DFT-PBEsol predicts that Na3LiAu4Br8 [R-3m] has an enthalpy of mixing ΔH_mix from the R-3m end members LiAuBr2 and NaAuBr2 of 5.331 meV atom⁻¹.